Computed values

MgPbS₂ (Pmmn), (010)-oriented surface, 14.2 Å thick layer by DFT (r2SCAN) -> surface energy σ 0.22 J m-2
Ta2O5 (Cmmm), (010) surface, 13.0 Å film by MACE-MPA-0 (machine-learned potential) -> surface energy σ 0.69 J m-2
RuCuAl₄ (I422), (100)-oriented surface, 12.0 Å thick layer by DFT (PBE) -> surface energy σ 1.58 J m-2
Al₂NP (P3m1), (112̄0)-oriented surface, 12.2 Å thick layer by PW91 (remark: doubtful: it includes the strain energy of another functional's geometry) -> surface energy σ 0.24 J m-2
Cu₄TiS₄ (I4̄2m), (001)-oriented surface, 15.7 Å thick layer by DFT (PBEsol) -> surface energy σ 0.34 J m-2
chalcopyrite-type zinc tin antimonide, (110)-oriented surface, 8.8 Å thick layer by DFT (LDA) -> surface energy σ 0.63 J m-2
TiSiO₄ (titanium orthosilicate) (Pmn2₁), (100)-oriented surface, 4.2 Å thick layer by DFT (PBE) (remark: doubtful: it includes the strain energy of another functional's geometry) -> surface energy σ 1.77 J m-2
Na2Li2TeSe (R3m), (11-20) surface, 7.1 Å film by DFT (PBEsol) -> surface energy σ 0.29 J m-2
PdTe₂ (palladium ditelluride) (Pa3̄), (001)-oriented surface, 13.5 Å thick layer by MACE-MPA-0 (machine-learned potential) -> surface energy σ 0.19 J m-2
TiMoAl₄ (P2/m), (100)-oriented surface, 18.3 Å thick layer by DFT (PBE) -> surface energy σ 1.63 J m-2
TiW2 (P-3m1), (11-20) surface, 11.1 Å film by MACE-MPA-0 (machine-learned potential) -> surface energy σ 2.77 J m-2
MnP-type PdSi (Pnma), (010) surface, 3.5 Å film by DFT (PBEsol) -> surface energy σ 1.57 J m-2
TiSi (titanium monosilicide) (Cmmm), (010)-oriented surface, 6.2 Å thick layer by DFT (PBE) (remark: doubtful: it includes the strain energy of another functional's geometry) -> surface energy σ 1.08 J m-2
chalcopyrite magnesium silicon arsenide (I4̄2d), (110)-oriented surface, 8.4 Å thick layer by CHGNet 0.3.0+D3(BJ) (machine-learned potential) -> surface energy σ 0.67 J m-2
WGeSi (Cmmm), (100)-oriented surface, 4.7 Å thick layer by PET-OMAD-S (machine-learned potential) -> surface energy σ 1.91 J m-2
YCN (C2/m), (010)-oriented surface, 9.3 Å thick layer by DFT (r2SCAN) -> surface energy σ 1.34 J m-2
rock-salt indium mononitride (Fm3̄m), (001)-oriented surface, 7.1 Å thick layer by PET-OMAD-S (machine-learned potential) -> surface energy σ 0.83 J m-2
ordered Hf₀.₅Zr₀.₅O₂ (I4₁/a), (110)-oriented surface, 5.4 Å thick layer by DFT (PBEsol) -> surface energy σ 1.77 J m-2
4H-copper (P6₃/mmc), (0001)-oriented surface, 10.3 Å thick layer by CHGNet 0.3.0 (machine-learned potential) -> surface energy σ 0.85 J m-2; vs lab value: Cu (Fm-3m): mean surface energy = 1.65 J/m² (solid-vapor)
FeYAsS (P4/nmm), (100)-oriented surface, 6.7 Å thick layer by DFT (PBE) -> surface energy σ 0.48 J m-2
Ag2CuSn (P21/m), (010) surface, 9.1 Å film by DFT (r2SCAN) (remark: doubtful: it includes the strain energy of another functional's geometry) -> surface energy σ 0.69 J m-2
HfN (hafnium(III) nitride) (P6₃/mmc), (101̄0)-oriented surface, 5.4 Å thick layer by DFT (PBEsol) -> surface energy σ 2.29 J m-2
MgSn2O3 (P21/m), (010) surface, 4.0 Å film by DFT (PBE) -> surface energy σ 0.26 J m-2
TaWMo (Cmmm), (010) surface, 6.8 Å film by DFT (PBE) -> surface energy σ 3.10 J m-2